{"formula": "MnFe2Ni3", "sg": "Pmma, #51", "xc": "PET-OMat-S (machine-learned potential)", "remark": "without LO-TO splitting", "highest Γ-point phonon frequency [cm⁻¹]": 288}
{"formula": "rutile SnO2", "sg": "P42/mnm", "case": "+1.6% biaxial strain in the (001) plane", "measured": "unstrained SnO2 (cassiterite, P42/mnm): density = 6.992 g/cm³ (X-ray density); unstrained SnO2 (tetragonal, P42/mnm): a = 4.747, c = 3.191 Å", "xc": "r2SCAN meta-GGA", "lattice parameter a [Å]": 4.836, "c-axis length [Å]": 3.167, "D_calc [g/cm^3]": 6.757, "⟨d_NN⟩ [Å]": 2.066, "minimum first-shell coordination distance d_min of Sn [Å]": 2.066, "maximum distance from Sn to its first-shell neighbors [Å]": 2.093}
{"formula": "InBP2", "sg": "R3m, #160", "xc": "PET-OMat-S (machine-learned potential)", "stiffness matrix element C44 [GPa]": 46.78, "VRH Poisson's ratio": 0.265, "empirical Vickers hardness estimate [GPa]": 6.768, "longitudinal sound velocity v_l (polycrystalline) [km/s]": 5.738, "polycrystalline transverse sound velocity [km/s]": 3.244, "θ_D^el [K]": 407.7}
{"formula": "PtCo2NiSi8", "sg": "R3m, #160", "xc": "PET-OMat-S (machine-learned potential)", "stiffness matrix element C44 [GPa]": 44.92}